We ran LC-ωPBE-D3(BJ)/SMD//B3LYP-D4 with no outer waters on the aqueous equilibrium [MoO4]²⁻ + H4SiO4 ⇌ [MoO3(H2SiO4)]²⁻ + H2O (ligand, in any protonation state: silicate) (remark: not checked against measurements, and ωB97M-V/SMD's mean absolute error on binding constants is 8.1 log units) and found that its log10 of the equilibrium constant at 25 °C is -2.8. When a vacancy of Al next to interstitial H in wurtzite AlN in P63mc (charge 0, spin 1, about Cs symmetry, nucleus: H with 1 N at 1.03 Å, part of the defect, 2.65 Å from the atom with the most spin) is calculated with HSE06, the isotropic ¹H hyperfine coupling a is 0.72 MHz, the axial ¹H hyperfine coupling b (A∥ = a + 2b) is -1.32 MHz, the net spin on the atom (in its Voronoi cell) is 0.009 electrons and the net p spin on the atom (in its PAW sphere) is -0.001 electrons. When a substitutional rhodium atom (Rh(Au)) in face-centered cubic Au is calculated with PBEsol (remark: this method missed its lab check), the relaxation volume is -3.6 Å³, the slope of the formation energy with tensile biaxial strain in the (111) plane is 25 meV/% and the slope of the formation energy with tensile strain under uniaxial stress along [100] is 3 meV/%. When a tantalum-for-lead substitution (Ta(Pb)) in Pb2ZrTiO6 in R3m (on the 3a site with 9 O neighbours at a mean 2.77 Å) is calculated with HSE06 (remark: this charge state isn't settled), the distance from the Ta atom to its nearest neighbour, O (charge +3) is 1.88 Å, the displacement of the Ta atom from the lattice site (charge +3) is 0.76 Å, the distance from the Ta atom to its nearest neighbour, O (charge +2) is 1.88 Å, the displacement of the Ta atom from the lattice site (charge +2) is 0.79 Å, the distance from the Ta atom to its nearest neighbour, O (charge +1) is 1.93 Å and the displacement of the Ta atom from the lattice site (charge +1) is 1.66 Å. We ran HSE06 ΔSCF on r2SCAN geometries on an O atom (of a hydroxyl; neighbours Zn at 2.14 Å (which has 5 O), In at 2.15 Å (6 O), In at 2.57 Å (6 O); H at 0.979 Å; 0.98 Å from the defect) at interstitial H (charge +1; as a hydroxyl; nearest metals Zn at 2.4 Å, In at 2.5 Å, In at 2.7 Å, Ga at 3.0 Å and In at 3.0 Å) in amorphous multicomponent oxide with In, Ga and Zn cations in a mole ratio of 3:1:2 (remark: a learned potential made the glass; without the cell's charged background, about 0.2 eV higher per unit of positive charge) and found that its core-level O 1s binding-energy shift (relative to its element's mean in the defect-free film) is 0.87 eV. When SrAuSi3 in I4mm (r2SCAN structure) is calculated with r2SCAN, the mean Fermi velocity is 9.79 ×10⁵ m/s. We ran HSE06 on an added Mg atom (bonded to 5 O at 1.98 to 2.45 Å; 4.0 Å into the amorphous InGaZnO4 from the interface) at Mg on Ga's site with added H (charge 0; 4.3 Å into the amorphous InGaZnO4 from the interface) in a stack of model 2 of an amorphous SiO2 film on amorphous InGaZnO4 (remark: one small model of the interface) and found that its intrinsic-atomic-orbital (IAO) charge of Mg (ground state) is 1.64 e. We ran PBEsol on monoclinic (P21/c) ZrO2 with Ti on 6.25% of the cation sites (clamped to the polar phase's (111) plane at 0% biaxial strain, in its own lowest orientation, one quasi-random Zr30Ti2O64 cell) (remark: not checked against measurements; the monoclinic phase is strongly distorted) and found that its energy relative to the polar Pca21 film is 21.3 meV per formula unit. When the second transition state in the aqueous cleavage of the Si-O bond of Si(CH3)3-OSi(OH)3 (a cluster model of a silylated oxide or low-k film) by acetic acid (3 further explicit waters, etchant at 1 mol/L, associative path; at this point: Si-O breaks and H transfer) is calculated with B3LYP-D4/C-PCM, the Si-O distance (bond to the leaving group) is 2.082 Å and the magnitude of the imaginary frequency is 161 cm-1. When a molybdenum-for-silicon substitution (Mo(Si)) in zinc-blende SiC (charge +2, no free-carrier scattering, 1e20 defects/cm³, 300 K, relaxation-time approximation) is calculated with PBEsol (partly with r2SCAN force constants) + T-matrix and Boltzmann transport (remark: the same calculation in r2SCAN missed its lab check on dopants that give free carriers; the defect's scattering is probably a little low; may not be converged in the phonon mesh; from a small supercell, whose images affect the defect strongly), the phonon frequency (below which 50% of the heat is carried) is 2.1 THz and the phonon mean free path (below which 50% of the heat is carried) is 1500 nm. When the band of the symmetric C-H stretch of CH3 bonded to O (8 modes per cell) on α-cristobalite SiO2(101) slab bearing 4.9 OCH3 per square nanometer of surface (1.6 nm² cell) is calculated with r2SCAN+rVV10, the mean length of the stretching bonds is 1.094 Å and the Cartesian force constant between the bond's two atoms (along the bond) is 29.5 eV/Å². We ran CCSD(T)//ωB97X-D3(BJ) on the gas-phase dissociation CrS3 → CrS2 + S (remark: not checked against measurements; some of this molecule's thresholds have a large triples correction) and found that its bond dissociation energy at 0 K is 3.44 eV. When an O atom (bonded to 2 Ga and 1 Zn at 1.85 to 2.04 Å) in amorphous Ga-Zn oxide (Ga:Zn = 5:1) (defect-free, quenched sample 2) is calculated with HSE06 on r2SCAN geometries (remark: such values missed their lab check; a learned potential made the glass; the sign means little, as η is near 1), the quadrupole coupling C_Q of ¹⁷O is 4.29 MHz. We ran transition-state theory on ωB97M-V//r2SCAN+rVV10 on the reaction Ru(chd)(CO)3 → Ru(chd)(CO)2* + CO (neutral ligand's displacement; chd = 1,3-cyclohexadiene) on hydroxylated (0001) surface of α-Al2O3 with a bridging OH density of 15.3 nm⁻² (1.37 nm² cell) (remark: not checked against measurements; a higher saddle may lie on the way; a lower path may exist; the saddle may be that of another motion) and found that its log10 of the rate constant of crossing the barrier in s⁻¹ (from the adsorbed state, 100 °C) is -12.3, its log10 of the rate constant of crossing the barrier in s⁻¹ (from the adsorbed state, 200 °C) is -6.8, its log10 of the rate constant of crossing the barrier in s⁻¹ (from the adsorbed state, 300 °C) is -3.2 and its log10 of the rate constant of crossing the barrier in s⁻¹ (from the adsorbed state, 400 °C) is -0.7. When the reaction Ru(EtCp)2 → Ru(EtCp)* + EtCp* (Ru(EtCp)2 = bis(ethylcyclopentadienyl)ruthenium) on bare TiN(100) surface (1.16 nm² cell, gas at 10 Pa) is calculated with transition-state theory on optB88-vdW//r2SCAN+rVV10 (remark: r2SCAN+rVV10 missed its lab check on sticking probabilities; a structure isn't fully relaxed; its electronic state is in doubt; with estimated vibrations), the log10 of the rate constant of the reaction from the adsorbed state in s⁻¹ (250 °C) is -5.3. We ran ωB97M-V//PBE0-D3(BJ) on the gas-phase reaction MgClBr → MgCl + Br (remark: not checked against measurements) and found that its bond dissociation enthalpy at 298 K is 397.9 kJ/mol, its Gibbs energy of reaction at 298 K and 1 bar is 362 kJ/mol, its Gibbs energy of reaction at 500 K and 1 bar is 336 kJ/mol and its Gibbs energy of reaction at 700 K and 1 bar is 311 kJ/mol. When the reaction Si-N + H2O → Si-OH + H-N of one molecule with one Si-N bond in Hf2Si2O5N2 in the amorphous state (at one 1.69 Å bond picked for a low transition state, with the attacked Si bonded to 3 O and 1 N, and the leaving N to 1 Si and 3 Hf at angles of 95°, 97° and 138° to the bond) is calculated with rev-vdW-DF2 on r2SCAN+rVV10 geometries (remark: not checked against measurements; a learned potential made the glass; other bonds change too; the search is unsure in glasses with a metal), the energy of the molecule beside the bond before it reacts (relative to the free gas and the empty glass) is -0.60 eV. When a MoS2–WS2 bilayer stacked AbA–BaB with the upper WS2 layer rotated in plane by 180° (sites lettered from the bottom, anions in capitals, strained to a common lattice, doped by two symmetric gates, carriers at 300 K, atoms held fixed) is calculated with LDA (remark: not checked against measurements; rough if the carriers fill a light pocket), the Fermi level minus the valence band maximum with 3×10¹³ holes per cm² is -75 meV, the Fermi level minus the valence band maximum with 1×10¹³ holes per cm² is -12 meV, the Fermi level minus the valence band maximum with 0.3×10¹³ holes per cm² is 29 meV, the Fermi level minus the conduction band minimum with 0.3×10¹³ electrons per cm² is -79 meV, the Fermi level minus the conduction band minimum with 1×10¹³ electrons per cm² is -45 meV and the Fermi level minus the conduction band minimum with 3×10¹³ electrons per cm² is -10 meV. When one Xe atom in non-crystalline SiCN hydrogenated to 39 at.% H (cell formula Si36N22C28H54) (at one cell's bottleneck, centred 1.57 Å from the nearest atom of the undisturbed glass, closest contact Xe to H 2.81 Å) is calculated with r2SCAN+rVV10 (remark: the glass is a bond-switching model), the length of the hop over the barrier is 8.1 Å, the largest net move of an atom of the glass in the hop over the barrier is 0.2 Å, the barrier of that single hop from its shallower side (at coarser settings) is 0.85 eV and the barrier of that single hop from its deeper side (at coarser settings) is 0.85 eV. When a chlorine-for-oxygen substitution (Cl(O)) in baddeleyite (ZrO2) (charge 0, spin 1/2, on the O site with 3 Zr at a mean 2.09 Å, about C1 symmetry, nucleus: Cl with 3 Zr at 2.44 to 2.60 Å and 3 O at 2.64 to 2.71 Å, part of the defect, 2.44 Å from the atom with the most spin) is calculated with HSE06 (remark: the isotropic part lacks core polarization; in a test radical the isotropic part was over 25% off the all-electron value), the isotropic ³⁵Cl hyperfine coupling a is -3.06 MHz and the axial ³⁵Cl hyperfine coupling b (A∥ = a + 2b) is -0.36 MHz. When a lanthanum-for-boron substitution (La(B)) in h-BN is calculated with r2SCAN+rVV10 with HSE06 band edges (remark: the carriers may be the host's own; less sure for a partly filled d or f shell; the host's gap may be too narrow), the transition level above valence band (+1/0) is 0.99 eV, the transition level below conduction band (+1/0) is 4.52 eV, the transition level above valence band (0/-1) is 4.98 eV and the transition level below conduction band (0/-1) is 0.54 eV. When an O atom (bonded to 1 In, 1 Ga and 1 Zn; 3.44 Å from the defect) at an O vacancy (charge 0; the missing O was bonded to 1 In and 3 Zn; nearest metals Zn at 1.5 Å, Zn at 1.7 Å, Zn at 1.8 Å, In at 2.3 Å and Zn at 3.3 Å) in amorphous multicomponent oxide with In, Ga and Zn cations in a mole ratio of 1:1:4 is calculated with r2SCAN (remark: such values missed their lab check; a learned potential made the glass), the quadrupole coupling C_Q of ¹⁷O is 5.24 MHz and the field-gradient asymmetry η is 0.45. We ran r2SCAN-D4//ωB97X-D3(BJ) on electron-impact cracking of IrO(OH) gas to Ir(OH)⁺ + O + 2e⁻ (remark: not checked against measurements) and found that its thermochemical threshold energy at 0 K is 14.82 eV. We ran optB88-vdW//rev-vdW-DF2 on Si(CH3)2_ads on copper (111) (remark: the same calculation in rev-vdW-DF2 missed its lab check) and found that its formation energy (against CH4(g), SiH4(g) and H2(g)) is 0.21 eV. We ran r2SCAN-D4//ωB97X-D3(BJ) on the reaction MoH2Cl2(g) → MoHCl2(g) + H(g) (remark: not checked against measurements) and found that its bond dissociation energy at 0 K is 2.56 eV. We ran DD-PBE0 on HSE06 geometries on a vacancy of Ga next to interstitial H in wurtzite GaN in P63mc (charge -1, spin 1/2, about C1 symmetry, nucleus: Ga with 4 N at 1.94 to 1.95 Å, 4.74 Å from the atom with the most spin) (remark: rough, as it's sensitive to the k-mesh; the isotropic part lacks core polarization) and found that its isotropic ⁶⁹Ga hyperfine coupling a is 5.27 MHz and its axial ⁶⁹Ga hyperfine coupling b (A∥ = a + 2b) is 1.81 MHz. When the polar Pca2₁ phase of HfO2 with 6.25 cat.% Mg and 12.5 cat.% Ta (stress-free, one quasi-random Hf26Ta4Mg2O64 cell, single domain, axis 1 the long one and 3 along the polarization as counted from fluorite) is calculated with LDA (remark: not checked against measurements), the elastic constant C11 is 401 GPa, the elastic constant C22 is 401 GPa, the elastic constant C33 is 390 GPa, the elastic constant C23 is 132 GPa, the elastic constant C13 is 120 GPa and the elastic constant C12 is 158 GPa. We ran r2SCAN+rVV10 on an R-type MoSe2 homobilayer switching from AbA BcB to AbA CaC stacking by interlayer sliding (sites lettered from the bottom, anions in capitals) (remark: this method missed its lab check) and found that its width of a shear domain wall (Frenkel-Kontorova model) is 4.06 nm. We ran CCSD(T)//ωB97X-D3(BJ) on the loss of N2 from Ir(CO)(N2) to give Ir(CO) in the gas phase (remark: not checked against measurements) and found that its bond dissociation energy at 0 K is 1.04 eV. We ran r2SCAN with HSE06 band edges on a sulfur-for-nitrogen substitution (S(N)) in GaAl7N8 in Cm (an ordered alloy, on the 4b site with 4 Al neighbours at a mean 1.89 Å, in the growth that favours it most, with chemical potentials relative to the elements of -1.55 eV for S and -1.3 eV for N) (remark: a lower state may be missing; not converged with the cell's size; not checked against measurements) and found that its formation energy with Fermi level at valence band top (charge +1) is -0.23 eV and its formation energy with Fermi level in mid gap is 2.39 eV. We ran PBE0-D3(BJ) on the gas-phase reaction In(NHMe)3 → InH(NHMe)2 + HN=CH2 (remark: not checked against measurements) and found that its reaction enthalpy at 298 K is 103.4 kJ/mol and its reaction entropy at 298 K and 1 bar is 166 J/(mol K). We ran r2SCAN ΔSCF on r2SCAN+rVV10 geometries on a Ga atom (bonded to 3 C, and to O of the surface) of intact adsorbed GaEt3 on Mo(110) with half a monolayer of O adsorbed at three-fold hollows in a (2×1) pattern (coverage 0.89 per nm²) (remark: its lab check passed, but had no case like this; its calibration, in a metal, may not carry over; at best metastable, as a reacted form is lower) and found that its core-level Ga 2p3/2 binding energy (from the Fermi level, calibrated to one measured line) is 1115.83 eV.